Computed values

## In7GaSe5S3 [Pm, #6], two-dimensional crystal, 2L
BEEF-vdW results
remark: doubtful
ionization energy: 5.91 eV

## (11-20)-oriented CoPdNi2 surface [P-6m2, #187], film thickness 5.1 Å
r²SCAN results
work function: 4.45 eV